Formula & Space group & Case & Theory & Remark & Formation enthalpy [eV] \\
\hline
ordered Ge$_{2.5}$Si$_{0.5}$N$_4$ & F$\bar{4}$3m & neutral point defect Si$_{\mathrm{Ge}}$ (4-fold site), 28-site supercell, all Δμ = 0 relative to the elemental phases & vdW-DF & doubtful: it includes the strain energy of another functional's geometry & -2.30 \\
ordered In$_{0.5}$Ga$_{0.5}$S$_{0.5}$Se$_{0.5}$ & - & neutral point defect v$_{\mathrm{Se}}$ in a sheet, 36-site supercell, all Δμ = 0 relative to the elemental phases & GGA-PBEsol & - & 2.82 \\
A15 Nb3Al & Pm-3n & neutral Nb-on-Al antisite, 32-atom cell, Al-rich & PET-OMat-S (machine-learned potential) & - & 0.64 \\
IrO2 & P42/mnm & neutral O vacancy, 24-atom cell, Ir-rich & MACE-MPA-0 (machine-learned potential) & - & 2.46 \\
Rb2PtI6 & Fm-3m & neutral Cu interstitial, 36-atom cell, from the pure elements & MACE-MPA-0+D3(BJ) (machine-learned potential) & - & 0.60 \\
Pb2CdS2Se & P3m1 & neutral S vacancy (next to 3 Cd and 3 Pb), 24-atom cell, from the pure elements & PET-MAD-S 1.6 (machine-learned potential) & - & 2.88 \\
ordered Sn$_{0.25}$Ge$_{0.75}$ & Pmn2$_1$ & neutral point defect Sn$_{\mathrm{i}}$, in the tin-rich limit, using a cell of 32 atoms & r2SCAN meta-GGA & - & 2.92 \\
CaF2 & Fm-3m & neutral Ca vacancy, 24-atom cell, F-rich & PBE+rVV10L & doubtful: it includes the strain energy of another functional's geometry & 1.92 \\
InGaAlAs$_3$ & P3m1 & neutral point defect v$_{\mathrm{As}}$ (next to 3 Al and 1 In), 24-site supercell, all Δμ = 0 relative to the elemental phases & MACE-MPA-0 (machine-learned potential) & - & 2.75 \\
ordered Hf$_{0.5}$Zr$_{0.5}$SeTe & Pm & neutral point defect Se$_{\mathrm{i}}$, 24-site supercell, all Δμ = 0 relative to the elemental phases & PET-OMAD-S (machine-learned potential) & doubtful: it includes the strain energy of another functional's geometry & 1.64 \\
ordered W$_{0.25}$Mo$_{0.75}$Se$_2$ & Pmm2 & neutral point defect Se$_{\mathrm{Mo}}$ (site 1 of 3), 24-site supercell, all Δμ = 0 relative to the elemental phases & DFT-LDA & doubtful: it includes the strain energy of another functional's geometry & 5.07 \\
ordered Cd$_{0.25}$Zn$_{0.75}$S$_{0.75}$Se$_{0.25}$ & Cm & neutral point defect Zn$_{\mathrm{Cd}}$, biaxial ε$_∥$ = +1.6%, (001) plane in the ordered lattice's basis, cell size 32 atoms, μ$_i$ at pure-element values & DFT-LDA & doubtful: it includes the strain energy of another functional's geometry & 0.03 \\
mullite-type Bi$_2$Al$_4$O$_9$ & - & neutral point defect v$_{\mathrm{O}}$ (site 3 of 4), 30-site supercell, all Δμ = 0 relative to the elemental phases & DFT-LDA & doubtful: it includes the strain energy of another functional's geometry & 5.27 \\
AlB2-type YB$_2$ & - & neutral point defect C$_{\mathrm{i}}$, -1% biaxial (0001) strain, 36-atom supercell, Y-rich conditions & DFT-LDA & doubtful: it includes the strain energy of another functional's geometry & 0.60 \\
stannite-type CuZn$_2$InSe$_4$ & - & neutral point defect v$_{\mathrm{Cu}}$, 32-site supercell, all Δμ = 0 relative to the elemental phases & MACE-MPA-0 (machine-learned potential) & - & 0.33 \\
TaRu$_3$ & Pm$\bar{3}$m & neutral point defect v$_{\mathrm{Ru}}$, in the tantalum-rich limit, using a cell of 32 atoms & GGA-PBE & doubtful: it includes the strain energy of another functional's geometry & 1.88 \\
B2NP & P3m1 & neutral P-on-B antisite (4-fold site), 36-atom cell, from the pure elements & LAK & doubtful: it includes the strain energy of another functional's geometry & 6.18 \\
K$_2$GeAs$_2$ & Ibam & neutral point defect Li$_{\mathrm{i}}$, 30-site supercell, all Δμ = 0 relative to the elemental phases & PET-OMat-S (machine-learned potential) & - & -0.23 \\
Si5GeN8 & Pm & neutral N vacancy (site 7 of 8), 42-atom cell, from the pure elements & DFT-LDA & doubtful: it includes the strain energy of another functional's geometry & 6.30 \\
ordered In$_{0.2}$Al$_{0.8}$Sb & Cm & neutral point defect v$_{\mathrm{Al}}$ (site 1 of 4), 30-site supercell, all Δμ = 0 relative to the elemental phases & PBE+D3(BJ) & doubtful: it includes the strain energy of another functional's geometry & 2.42 \\
rutile GeO$_2$ & P4$_2$/mnm & neutral point defect v$_{\mathrm{Ge}}$, -2% biaxial (001) strain, 24-atom supercell, Ge-rich conditions & GGA-PBE & - & 10.90 \\
γ-Ge$_3$N$_4$ & Fd$\bar{3}$m & neutral point defect v$_{\mathrm{Ge}}$ (6-fold site), in the germanium-rich limit, using a cell of 28 atoms & DFT-LDA & doubtful: it includes the strain energy of another functional's geometry & 7.94 \\
NaFeO2 & P41212 & neutral Li interstitial, 32-atom cell, from the pure elements & r2SCAN meta-GGA & doubtful: it includes the strain energy of another functional's geometry & -0.41 \\
NbWS$_2$Te$_2$ & P$\bar{6}$m2 & neutral point defect S$_{\mathrm{Te}}$, 24-site supercell, all Δμ = 0 relative to the elemental phases & rev-vdW-DF2 & doubtful: it includes the strain energy of another functional's geometry & -1.93 \\
cubic spinel CdIn$_2$O$_4$ & - & neutral point defect H$_{\mathrm{i}}$, 28-site supercell, all Δμ = 0 relative to the elemental phases & SevenNet-0 (machine-learned potential) & - & 0.21 \\
BiSb$_5$Se$_3$Te$_6$ & Cm & neutral point defect Cu$_{\mathrm{i}}$, 45-site supercell, all Δμ = 0 relative to the elemental phases & r2SCAN+D3(BJ) & doubtful & 1.21 \\
SnCuO$_2$ & P4mm & neutral point defect Sn$_{\mathrm{Cu}}$, 32-site supercell, all Δμ = 0 relative to the elemental phases & PBE+D3(BJ) & - & -2.23 \\
NiFe & P$\bar{6}$m2 & neutral point defect v$_{\mathrm{Fe}}$, in the nickel-rich limit, using a cell of 36 atoms & SevenNet-0 (machine-learned potential) & - & 1.09 \\
akdalaite (HAl$_5$O$_8$) & - & neutral point defect v$_{\mathrm{O}}$ (site 4 of 4), 28-site supercell, all Δμ = 0 relative to the elemental phases & r2SCAN meta-GGA & - & 7.36 \\
ScAl$_3$O$_6$ & R3 & neutral point defect v$_{\mathrm{O}}$ (site 1 of 2), 40-site supercell, all Δμ = 0 relative to the elemental phases & MACE-MPA-0 (machine-learned potential) & - & 7.29 \\
MgZnO2 & P3m1 & neutral Zn vacancy (site 1 of 3), 48-atom cell, from the pure elements & optB88-vdW & doubtful: it includes the strain energy of another functional's geometry & 5.18 \\
Sn3Ge3N8 & Pm & neutral Sn vacancy (site 1 of 3), 28-atom cell, from the pure elements & r2SCAN meta-GGA & doubtful: it includes the strain energy of another functional's geometry & 7.91 \\